Formula	Space group	Theory	Result
mullite-type Bi2Al4O9	-	r2SCAN	electron density of states mass 0.64 m_e; effective density of conduction states at 300 K 1.3e+19 per cm³; distance to the next conduction band 0.86 eV; hole mass 1.9 m_e; hole density of states mass 2.9 m_e; effective density of valence states at 300 K 1.2e+20 per cm³
triclinic C14H22CoN4O12	P-1	r2SCAN+rVV10	electrons per atom (filled shells, N 2p) 3.5; band centre from the valence band top (filled shells, N 2p) -5.99 eV; electrons per atom (filled shells, H 1s) 0.5; band centre from the valence band top (filled shells, H 1s) -6.66 eV; electrons per atom (filled shells, Co 3d) 7.2; band centre from the valence band top (filled shells, Co 3d) -1.71 eV
tetragonal CrNi6Ag	P4/mmm	r2SCAN	electrons per atom (filled shells, Cr 3d) 5.1; band centre from the Fermi level (filled shells, Cr 3d) -2.52 eV; electrons per atom (filled shells, Ni 3d) 8.8; band centre from the Fermi level (filled shells, Ni 3d) -1.96 eV; electrons per atom (filled shells, Ag 4d) 9.8; band centre from the Fermi level (filled shells, Ag 4d) -5.40 eV
monoclinic RbTl2MoF6	P2_1/c	r2SCAN+U	magnetic moment 0.3 μB/atom
tetragonal Pr2Fe2O3Se2	I4/mmm	r2SCAN	mean spins with what they induce (Fe) 4 μB
monoclinic K3Pm2SmO6	C2/m	r2SCAN	nearest neighbours (Sm–O) 2.37 Å; nearest neighbours (Pm–O) 2.39 Å; nearest neighbours (K–O) 2.82 Å
tetragonal NbOF3	P-42_1m	r2SCAN+rVV10	mean Bader charge (Nb) 3.02 e; mean Bader charge (O) -1.08 e; mean Bader charge (F) -0.65 e
tetragonal Ti4CrRu3	P4/mmm	r2SCAN	bulk modulus 196 GPa